First-principles data

gaseous Hf(SiH3)Cl3, name: trichloro(silyl)hafnium
functional: ωB97M-V//ωB97X-D3(BJ)
Si 3p share of the orbital emptied by vertical ionization: 52 %
Hf 5d share of the orbital emptied by vertical ionization: 21 %
H 1s share of the orbital emptied by vertical ionization: 10 %
Hf 6s share of the orbital emptied by vertical ionization: 7 %
share of the orbital emptied by vertical ionization that lies outside the free atoms' occupied shells: 6 %
root-mean-square radius of the orbital emptied by vertical ionization: 1.7 Å

gaseous SiFClBr, name: bromochlorofluorosilyl radical
functional: ωB97M-V//ωB97X-D3(BJ)
Si 3p share of the orbital emptied by vertical ionization: 30 %
Si 3s share of the orbital emptied by vertical ionization: 28 %
Br 4p share of the orbital emptied by vertical ionization: 18 %
Cl 3p share of the orbital emptied by vertical ionization: 14 %
F 2p share of the orbital emptied by vertical ionization: 6 %
share of the orbital emptied by vertical ionization that lies outside the free atoms' occupied shells: 5 %

gaseous SiH2(NsBu2), name: (di-sec-butylamido)dihydridosilicon
functional: ωB97M-V//ωB97X-D3(BJ)
Si 3p share of the orbital emptied by vertical ionization: 51 %
N 2p share of the orbital emptied by vertical ionization: 23 %
Si 3s share of the orbital emptied by vertical ionization: 11 %
H 1s share of the orbital emptied by vertical ionization: 9 %
C 2p share of the orbital emptied by vertical ionization: 4 %
root-mean-square radius of the orbital emptied by vertical ionization: 1.9 Å

gaseous ZnH(SiMe3), name: hydrido(trimethylsilyl)zinc
functional: ωB97M-V//ωB97X-D3(BJ)
Si 3p share of the orbital emptied by vertical ionization: 38 %
H 1s share of the orbital emptied by vertical ionization: 35 %
C 2p share of the orbital emptied by vertical ionization: 9 %
Zn 4s share of the orbital emptied by vertical ionization: 4 %
Si 3s share of the orbital emptied by vertical ionization: 4 %
share of the orbital emptied by vertical ionization that lies outside the free atoms' occupied shells: 8 %

gaseous Si(NMe2)2(OiPr), name: bis(dimethylamido)(isopropoxo)silicon
functional: ωB97M-V//ωB97X-D3(BJ)
Si 3p share of the orbital emptied by vertical ionization: 37 %
Si 3s share of the orbital emptied by vertical ionization: 20 %
N 2p share of the orbital emptied by vertical ionization: 19 %
O 2p share of the orbital emptied by vertical ionization: 8 %
C 2p share of the orbital emptied by vertical ionization: 4 %
H 1s share of the orbital emptied by vertical ionization: 4 %

gaseous SiMe2I, name: iododimethylsilicon
functional: ωB97M-V//ωB97X-D3(BJ)
Si 3p share of the orbital emptied by vertical ionization: 52 %
I 5p share of the orbital emptied by vertical ionization: 17 %
Si 3s share of the orbital emptied by vertical ionization: 13 %
C 2p share of the orbital emptied by vertical ionization: 7 %
H 1s share of the orbital emptied by vertical ionization: 6 %
root-mean-square radius of the orbital emptied by vertical ionization: 1.9 Å

gaseous Ga(SiH3)3, name: tris(silyl)gallium
functional: ωB97M-V//ωB97X-D3(BJ)
Si 3p share of the orbital emptied by vertical ionization: 54 %
Ga 4p share of the orbital emptied by vertical ionization: 23 %
H 1s share of the orbital emptied by vertical ionization: 14 %
share of the orbital emptied by vertical ionization that lies outside the free atoms' occupied shells: 5 %
root-mean-square radius of the orbital emptied by vertical ionization: 2.3 Å

gaseous SiMe2(nPr), name: dimethyl(propyl)silicon
functional: ωB97M-V//ωB97X-D3(BJ)
Si 3p share of the orbital emptied by vertical ionization: 65 %
H 1s share of the orbital emptied by vertical ionization: 11 %
Si 3s share of the orbital emptied by vertical ionization: 11 %
C 2p share of the orbital emptied by vertical ionization: 9 %
root-mean-square radius of the orbital emptied by vertical ionization: 1.8 Å

gaseous SiH2(NCMe), name: (acetonitrile)dihydridosilicon
functional: ωB97M-V//ωB97X-D3(BJ)
Si 3p share of the orbital emptied by vertical ionization: 62 %
Si 3s share of the orbital emptied by vertical ionization: 22 %
H 1s share of the orbital emptied by vertical ionization: 10 %
C 2p share of the orbital emptied by vertical ionization: 5 %
root-mean-square radius of the orbital emptied by vertical ionization: 1.7 Å

gaseous SiCpMe2, name: (cyclopentadienyl)dimethylsilicon
functional: ωB97M-V//ωB97X-D3(BJ)
Si 3p share of the orbital emptied by vertical ionization: 62 %
C 2p share of the orbital emptied by vertical ionization: 16 %
Si 3s share of the orbital emptied by vertical ionization: 11 %
H 1s share of the orbital emptied by vertical ionization: 7 %
root-mean-square radius of the orbital emptied by vertical ionization: 1.9 Å

gaseous SiMe(SiH3), name: methyl(silyl)silicon
functional: ωB97M-V//ωB97X-D3(BJ)
Si 3p share of the orbital emptied by vertical ionization: 66 %
Si 3s share of the orbital emptied by vertical ionization: 18 %
H 1s share of the orbital emptied by vertical ionization: 10 %
share of the orbital emptied by vertical ionization that lies outside the free atoms' occupied shells: 4 %
root-mean-square radius of the orbital emptied by vertical ionization: 1.9 Å

gaseous SnMe3(SiMe3), name: trimethyl(trimethylsilyl)tin
functional: ωB97M-V//ωB97X-D3(BJ)
Si 3p share of the orbital emptied by vertical ionization: 29 %
Sn 5p share of the orbital emptied by vertical ionization: 28 %
C 2p share of the orbital emptied by vertical ionization: 24 %
H 1s share of the orbital emptied by vertical ionization: 10 %
root-mean-square radius of the orbital emptied by vertical ionization: 2.2 Å

gaseous Y(SiH3)Cl2, name: dichloro(silyl)yttrium
functional: ωB97M-V//ωB97X-D3(BJ)
Si 3p share of the orbital emptied by vertical ionization: 62 %
H 1s share of the orbital emptied by vertical ionization: 9 %
Y 5s share of the orbital emptied by vertical ionization: 7 %
Y 4d share of the orbital emptied by vertical ionization: 7 %
Si 3s share of the orbital emptied by vertical ionization: 5 %
share of the orbital emptied by vertical ionization that lies outside the free atoms' occupied shells: 6 %

gaseous Si(NMe2), name: (dimethylamido)silicon
functional: ωB97M-V//ωB97X-D3(BJ)
Si 3p share of the orbital emptied by vertical ionization: 95 %
root-mean-square radius of the orbital emptied by vertical ionization: 1.7 Å

gaseous SiH(NHtBu)2, name: bis(tert-butylamido)hydridosilicon
functional: ωB97M-V//ωB97X-D3(BJ)
Si 3p share of the orbital emptied by vertical ionization: 50 %
N 2p share of the orbital emptied by vertical ionization: 22 %
Si 3s share of the orbital emptied by vertical ionization: 13 %
H 1s share of the orbital emptied by vertical ionization: 6 %
C 2p share of the orbital emptied by vertical ionization: 4 %
root-mean-square radius of the orbital emptied by vertical ionization: 1.8 Å

gaseous Si(OEt)3, name: triethoxosilicon
functional: ωB97M-V//ωB97X-D3(BJ)
Si 3p share of the orbital emptied by vertical ionization: 31 %
O 2p share of the orbital emptied by vertical ionization: 29 %
Si 3s share of the orbital emptied by vertical ionization: 27 %
share of the orbital emptied by vertical ionization that lies outside the free atoms' occupied shells: 6 %
root-mean-square radius of the orbital emptied by vertical ionization: 1.7 Å

gaseous Si(CF3)3, name: tris(trifluoromethyl)silicon
functional: ωB97M-V//ωB97X-D3(BJ)
Si 3p share of the orbital emptied by vertical ionization: 64 %
Si 3s share of the orbital emptied by vertical ionization: 12 %
F 2p share of the orbital emptied by vertical ionization: 12 %
C 2p share of the orbital emptied by vertical ionization: 5 %
share of the orbital emptied by vertical ionization that lies outside the free atoms' occupied shells: 5 %
root-mean-square radius of the orbital emptied by vertical ionization: 1.6 Å

gaseous SiH2(OMe2), name: (dimethyl ether)dihydridosilicon
functional: ωB97M-V//ωB97X-D3(BJ)
Si 3p share of the orbital emptied by vertical ionization: 62 %
Si 3s share of the orbital emptied by vertical ionization: 23 %
H 1s share of the orbital emptied by vertical ionization: 11 %
root-mean-square radius of the orbital emptied by vertical ionization: 1.6 Å

gaseous Si(OMe), name: methoxosilicon
functional: ωB97M-V//ωB97X-D3(BJ)
Si 3p share of the orbital emptied by vertical ionization: 92 %
O 2p share of the orbital emptied by vertical ionization: 4 %
root-mean-square radius of the orbital emptied by vertical ionization: 1.7 Å

gaseous SiH2(iBu), name: dihydrido(isobutyl)silicon
functional: ωB97M-V//ωB97X-D3(BJ)
Si 3p share of the orbital emptied by vertical ionization: 74 %
Si 3s share of the orbital emptied by vertical ionization: 9 %
H 1s share of the orbital emptied by vertical ionization: 8 %
C 2p share of the orbital emptied by vertical ionization: 5 %
root-mean-square radius of the orbital emptied by vertical ionization: 1.7 Å

gaseous SiH, name: silylidyne radical
functional: ωB97M-V//ωB97X-D3(BJ)
Si 3p share of the orbital emptied by vertical ionization: 98 %
root-mean-square radius of the orbital emptied by vertical ionization: 1.6 Å

gaseous SiH(NHtBu), name: (tert-butylamido)hydridosilicon
functional: ωB97M-V//ωB97X-D3(BJ)
Si 3p share of the orbital emptied by vertical ionization: 50 %
Si 3s share of the orbital emptied by vertical ionization: 28 %
H 1s share of the orbital emptied by vertical ionization: 16 %
root-mean-square radius of the orbital emptied by vertical ionization: 1.6 Å

gaseous Si2H5Cl, name: chlorodisilane
functional: ωB97M-V//ωB97X-D3(BJ)
Si 3p share of the orbital emptied by vertical ionization: 44 %
Cl 3p share of the orbital emptied by vertical ionization: 31 %
H 1s share of the orbital emptied by vertical ionization: 18 %
share of the orbital emptied by vertical ionization that lies outside the free atoms' occupied shells: 5 %
root-mean-square radius of the orbital emptied by vertical ionization: 2.0 Å

gaseous Si(CF3)Cl, name: chloro(trifluoromethyl)silicon
functional: ωB97M-V//ωB97X-D3(BJ)
Si 3p share of the orbital emptied by vertical ionization: 32 %
Si 3s share of the orbital emptied by vertical ionization: 23 %
Cl 3p share of the orbital emptied by vertical ionization: 16 %
F 2p share of the orbital emptied by vertical ionization: 12 %
C 2p share of the orbital emptied by vertical ionization: 8 %
C 2s share of the orbital emptied by vertical ionization: 5 %